| Compound | Space group | Case | Method | Remark | Result |
|---|---|---|---|---|---|
| sapphire (Al2O3) | - | carbon-for-aluminum substitution (C_Al), overall spin moment 0 μB when the defect charge is +1, 1 μB when it is 0 | HSE06 + one-dimensional multiphonon theory | other routes probably dominate; such values missed their lab check badly, and real capture can be far faster | electron capture cross-section σ_n at room temperature via direct multiphonon emission, defect charge q = +1 before capture 8.8e-17 cm²; electron capture cross-section σ_n at 150 K via direct multiphonon emission, defect charge q = +1 before capture 1.4e-16 cm²; electron capture cross-section σ_n at 450 K via direct multiphonon emission, defect charge q = +1 before capture 1e-16 cm²; electron trapping coefficient at room temperature via direct multiphonon emission, trap charge state +1 prior to capture 1.7e-09 cm³/s; E_σ for electron capture near 300 K, initial charge state q = +1 0.00 eV |
| grain boundary diffusion of P along the Σ5 (310)[001] symmetric tilt grain boundary in fcc Ir | - | - | r²SCAN | this method missed its lab check | phosphorus interstitial or interstitialcy migration barrier in the [001] direction 1.61 eV; phosphorus interstitial or interstitialcy migration barrier in the [1-30] direction 1.64 eV |
| bare Rh(111) substrate | - | ordered monolayer of the alcohol C10H5F17O (R-OH → RO* + ½ H2, R = 1H,1H,2H,2H-perfluorodecyl), 3.22 molecules/nm², 2 per cell | rev-vdW-DF2 | this kind of calculation missed its lab check | SAM thickness (uncoated surface's top atom to molecules' top atom, H atoms excluded) 12.9 Å |
| Zn monomer on Cu(110) | - | - | transition-state theory on RPBE with r2SCAN+rVV10's prefactor | the same calculation in r2SCAN+rVV10 missed its lab check on barriers | rate constant k_hop(25 °C) per path, easiest direction 6.2e+08 s⁻¹; rate constant k_hop(100 °C) per path, easiest direction 3.2e+09 s⁻¹; rate constant k_hop(250 °C) per path, easiest direction 2.1e+10 s⁻¹; rate constant k_hop(400 °C) per path, easiest direction 5.9e+10 s⁻¹ |
| Co on Ru(0001)-supported pseudomorphic bilayer Pd (one adatom) | - | - | GGA-PBEsol | the same calculation in r2SCAN+rVV10 missed its lab check on metal adatoms; the added element's arrangement is assumed | adatom binding energy relative to the free atom (negative = bound) -3.883 eV |
| CNH2* → NH2* + C* on Pt(111) | - | - | RPBE//rev-vdW-DF2 | - | E_a from the adsorbed reactant 2.21 eV |
| the reactant complex of the gas-phase protolysis Zr(OH)F3 + H2O → Zr(OH)2F2 + HF | - | singlet | PBE0-D3(BJ)//ωB97X-D3(BJ) | not checked against measurements | ΔH(298 K) relative to separated reactants -59.0 kJ/mol |
| amorphous mixed oxide of indium, gallium and zinc in the atomic proportions 1:2:1 | - | O atom (neighbours Ga at 1.93 Å (which has 5 O), Ga at 1.95 Å (4 O), Zn at 1.98 Å (4 O), Zn at 2.16 Å (5 O)), pristine, quenched model 5, 1 eV broadening, energies calibrated against the measured ZnO peak | LAK with a full core hole on r2SCAN geometries | not checked against measurements; a learned potential made the glass | O K-edge peak absorption cross section (single peak) 1.22 Mb |
| In-Ga-O in the amorphous phase (In:Ga at. ratio 3:1) | - | O atom (bonded to 1 In and 2 Ga; 2.92 Å from the defect) at interstitial H (charge +1; as a hydroxyl; nearest metals In at 2.5 Å, In at 2.7 Å, In at 2.9 Å, In at 3.2 Å and In at 3.3 Å) | LAK on r2SCAN geometries | such values missed their lab check; a learned potential made the glass | NQCC C_Q for ¹⁷O 5.54 MHz |
| cubic Sc2O3 | Ia-3, no. 206 | iron-for-scandium substitution (Fe_Sc), lattice site of multiplicity 8 and Wyckoff letter a, bonded to 6 O, bond lengths averaging 2.12 Å | r²SCAN | - | nearest-neighbour distance d_NN of Fe (neighbour: O), charge +1 1.88 Å; Fe dopant offset from the lattice site at q = +1 0.00 Å; nearest-neighbour distance d_NN of Fe (neighbour: O), charge 0 2.06 Å; Fe dopant offset from the lattice site at q = 0 0.00 Å; nearest-neighbour distance d_NN of Fe (neighbour: O), charge -2 2.18 Å; Fe dopant offset from the lattice site at q = -2 0.00 Å |
| a Ge dangling bond (backed by two Si and one Ge) near the interface of SiO2 on relaxed Si0.25Ge0.75(001) | - | 0.9 Å into the Si0.25Ge0.75 from interface 1, total charge 0, reaction: Ge-H → H in one of that atom's back bonds | HSE06 + transition-state theory with a kT/h prefactor | one path at one site in one model; the products have a lower arrangement; this method missed its lab check | log10 of the ZPE-corrected reverse rate constant in s⁻¹ at 125 °C 9.8; log10 of the ZPE-corrected reverse rate constant in s⁻¹ at 400 °C 11.3 |
| single O vacancy near where noncrystalline Al2O3 meets the (001) face of SnO | - | a-Al2O3 side, 3.8 Å from interface 2, site with 3 Al nearest neighbors | HISS | one site in one model; shallow levels aren't counted | lowest-energy charge state over the entire SnO bandgap 0.00 e |
| β-Si3N4(0001) functionalized with NH2 at 6.0/nm² and NH at 6.0/nm² | - | band of the antisymmetric Mo-C stretch of C bonded to Mo and O (3 modes per cell) at the reacting site after the step Mo(CO)6 → Mo(CO)5* + CO, 1.5 nm² surface cell | rev-vdW-DF2 | the product may have lower forms | ⟨d⟩ of the stretching bonds 2.044 Å |
| bare tetragonal SrTiO3(001), SrO-ended | - | recoil ejection of O from the surface, kick along the outward normal to the O atom, which has 1 O-Ti and 4 O-Sr bonds to the surface and is outermost, 1.21 nm² cell at 0 K, one trajectory after a recoil of 10.05 eV | r2SCAN molecular dynamics | the fragment may still share charge with the slab where its flight was stopped | atomic-sphere magnetic moment of the O at t = 4.98 fs 0.00 Bohr magnetons; atomic-sphere magnetic moment of the O at t = 10.36 fs 0.00 Bohr magnetons; atomic-sphere magnetic moment of the O at t = 15.29 fs 0.00 Bohr magnetons; atomic-sphere magnetic moment of the O at t = 21.96 fs 0.57 Bohr magnetons; atomic-sphere magnetic moment of the O at t = 29.52 fs 0.82 Bohr magnetons; atomic-sphere magnetic moment of the O at t = 36.47 fs 0.88 Bohr magnetons |
| OsSi | Pm-3m, no. 221 | freestanding 0.21 nm thick membrane with (110) surface orientation, made, 1 atom thick, at 300 K, current in the [1-10] direction | PBEsol on rescaled r2SCAN geometries | not checked against measurements | ballistic conductance per width G/W at -0.2 eV relative to the Fermi level 5.00 G₀/nm; ballistic conductance per width G/W at -0.1 eV relative to the Fermi level 4.58 G₀/nm; ballistic conductance per width G/W at +0.1 eV relative to the Fermi level 3.90 G₀/nm; ballistic conductance per width G/W at +0.2 eV relative to the Fermi level 3.71 G₀/nm |
| Si(100)-(2×1), with one Br on each dimer atom | - | etch step (*Si)2(*SiBr)SiBr + F(g) → (*Si)2SiBrF + *SiBr• (F• breaking the Si-Si dimer bond), 1.18 nm² cell | HSE06-D3(BJ)//r2SCAN+rVV10 | this method missed its lab check on barriers; a barrierless path may exist; a lower path may exist; its electronic state is in doubt; other bonds change too; semilocal DFT tends to lower or remove radicals' barriers; the etchant has already bound at the start; the path was followed in a higher electronic state; the saddle covers only part of the step; the saddle may be that of another motion | transition-state energy relative to the final state, E_TS − E_FS 0.87 eV |
| H-passivated Ge(100)-2×1 surface made up of H–Ge–Ge–H dimers | - | band of the antisymmetric C-H stretch of CH3 bonded to N (2 modes per cell) at the reacting site after the step Ge-H* + SiMe3(NMe2) → Ge-NMe2* + SiHMe3, 1.3 nm² surface cell | r2SCAN+rVV10 | not checked against measurements; the product may have lower forms | IR intensity per cell with the field normal to the surface 12 km/mol |
| Ga-Zn-O in the amorphous phase (Ga:Zn at. ratio 1:1) | - | Ga atom (bonded to 5 O at 1.85 to 2.05 Å), sample 8, generated by quenching, no defect introduced | r2SCAN with semicore states | such values missed their lab check; a learned potential made the glass | C_Q(⁷¹Ga) 9.5 MHz |
| wurtzite AlN | P63mc | Li on Al's site, net spin 1 μB at charge -1 and 0 μB at charge -2 | HISS | such barriers missed their lab check, and real ones can be far lower | Marcus hole-capture barrier, q = -2 0.42 eV |
| Zn2SiO4 glass | - | reaction Si-O + NH3 → Si-NH2 + H-O of one molecule with one Si-O bond, encounter complex at a typical 1.61 Å bond, attacked Si 4-fold coordinated by O, leaving O bound to 1 Si and 2 Zn at 108° and 143° to the bond | r2SCAN+rVV10 | a learned potential made the glass; other bonds change too | net charge on the attacked Si by Bader partitioning 3.21 e; partial charge (Bader) on the leaving O -1.47 e; Bader charge of the molecule-derived N -1.29 e; AIM charge on the hydrogen atom being transferred 0.45 e |
| the reaction Mo((CH3)3CN)Cl2* → Mo((CH3)3CN)Cl* + Cl* on Mo(110) | - | - | harmonic transition-state theory on rev-vdW-DF2 | this method missed its lab check on barriers; no saddle, as the path falls straight to the products | base-10 logarithm of the per-site reverse rate constant in s⁻¹ at 300 °C and unit coverages 6.6 |
| SiBrCl/ScSi(010) (Sc/Si-terminated, axis convention c < a < b) | - | - | RPBE//rev-vdW-DF2 | the same calculation in rev-vdW-DF2 missed its lab check; some starts fell apart, so it may be short-lived | reaction energy of formation from gaseous HCl, SiH4, HBr and H2 -2.57 eV |
| the reaction SiH4* + F* → SiH3* + HF* on Si-terminated Mo3Si(110) precovered with 17.7 F per nm² | - | 1.35 nm² cell | r2SCAN+rVV10//rev-vdW-DF2 | the same calculation in rev-vdW-DF2 missed its lab check on clean surfaces' barriers; the surface itself rearranges; the layer rearranges into a higher form than its reference, and a lower one may exist; only an estimate, as no saddle converged; it binds differently on the clean surface | difference in gas-referenced transition-state energy between the covered and clean surfaces (covered − clean) 3.37 eV |
| fluorine incorporated in place of oxygen in an amorphous oxide of In, Ga and Zn in the atomic ratio 2:1:2 | - | O site, originally CN = 3 with r(O–Ga) = 1.82, 1.85 Å and r(O–Zn) = 1.98 Å | HSE | a learned potential made the glass; not checked against measurements; one site in one model | Fermi level, counted upwards from the conduction band minimum, at which the ion takes two electrons and parts into a neutral O vacancy and a distant ion (charge +1) 0.82 eV |